Ba2Sr9Ca (P4/mmm) by r2SCAN meta-GGA → first-neighbor distance r(Sr–Ca) 4.21 angstrom, nearest-neighbour Sr–Sr distance 4.21 angstrom, first-neighbor distance r(Ba–Sr) 4.34 angstrom
C26H32B2N2P2 (P-1) by r²SCAN+rVV10 → first-neighbor distance r(C–H) 1.08 angstrom, first-neighbor distance r(H–B) 1.21 angstrom, first-neighbor distance r(C–N) 1.33 angstrom, nearest-neighbour C–C distance 1.39 angstrom, first-neighbor distance r(C–P) 1.81 angstrom
NbIrGa (P-6m2) by r2SCAN meta-GGA → first-neighbor distance r(Ir–Ga) 2.50 angstrom, nearest-neighbour Nb–Nb distance 2.85 angstrom
BaCdS2 (Pnma) by r²SCAN+rVV10 → first-neighbor distance r(Cd–S) 2.50 angstrom, first-neighbor distance r(Ba–S) 3.14 angstrom
MnTi5(PO4)6 (P1) by r²SCAN+U → first-neighbor distance r(P–O) 1.49 angstrom, first-neighbor distance r(Ti–O) 1.86 angstrom, first-neighbor distance r(Mn–O) 2.03 angstrom
LiTaIrGa (F-43m) by r2SCAN meta-GGA → first-neighbor distance r(Li–Ga) 2.65 angstrom, first-neighbor distance r(Li–Ta) 2.65 angstrom, first-neighbor distance r(Ta–Ir) 2.65 angstrom
NbRu3P2 (Pmc21) by r2SCAN meta-GGA → first-neighbor distance r(Ru–P) 2.24 angstrom, first-neighbor distance r(Nb–P) 2.52 angstrom
TlCuPu2O8 (Cmmm) by r2SCAN meta-GGA → first-neighbor distance r(Cu–O) 1.89 angstrom, first-neighbor distance r(Pu–O) 1.89 angstrom, first-neighbor distance r(Tl–O) 2.00 angstrom